{"compound": "trigonal V2Mo2S7Se", "space_group": "P3m1", "system": "neutral missing molybdenum atom (site 2 of 2), 36-atom cell", "method": "HISS", "total spin magnetic moment of the cell [Bohr magnetons]": 6, "largest local magnetic moment (spin contribution) [Bohr magnetons]": 1.212}